Computed values

crystal	space group	system	theory	substitution energy [eV]
Ba3Zn2P4	C2/m	In substituting for Zn, 1 in 8	DFT (r2SCAN)	0.46
double perovskite MgLa$_{2}$GeO$_{6}$	-	point defect $\mathrm{Sr_{La}}$, sublattice concentration 1/6	DFT (r2SCAN)	3.89